1. monoclinic PdSnAs [No. 14]: r2SCAN+rVV10 a-axis plasma frequency 3.38 eV, ω_p,b 2.25 eV, plasma frequency along the c axis 2.75 eV, largest plasma energy ħω_p along any direction 3.39 eV
2. rhombohedral Y2PdSe [No. 166]: r2SCAN+rVV10 a-axis plasma frequency 3.21 eV, ω_p,b 3.21 eV, plasma frequency along the c axis 3.43 eV, largest plasma energy ħω_p along any direction 3.43 eV
3. rhombohedral YB [No. 166]: r2SCAN+rVV10 a-axis plasma frequency 4.37 eV, ω_p,b 4.37 eV, plasma frequency along the c axis 3.30 eV, largest plasma energy ħω_p along any direction 4.37 eV
4. orthorhombic YMnGe [No. 62]: r2SCAN+rVV10 a-axis plasma frequency 0.91 eV, ω_p,b 1.46 eV, plasma frequency along the c axis 1.09 eV, largest plasma energy ħω_p along any direction 1.46 eV, difference in squared plasma frequency (majority spin minus minority spin) 0 eV²
5. InTa2Se4 [P-6m2]: r2SCAN a-axis plasma frequency 2.60 eV, ω_p,b 2.60 eV, plasma frequency along the c axis 0.32 eV
6. CsSn2Bi2 [I4/mmm]: r2SCAN+rVV10 a-axis plasma frequency 5.51 eV, ω_p,b 5.51 eV, plasma frequency along the c axis 1.49 eV, largest plasma energy ħω_p along any direction 5.51 eV
7. trigonal Ba8Ta7O24 [No. 156]: r2SCAN a-axis plasma frequency 1.37 eV, ω_p,b 1.37 eV, plasma frequency along the c axis 0.04 eV
8. HgTi5S8 [C2/m]: r2SCAN+rVV10 a-axis plasma frequency 1.51 eV, ω_p,b 1.94 eV, plasma frequency along the c axis 0.85 eV, largest plasma energy ħω_p along any direction 1.94 eV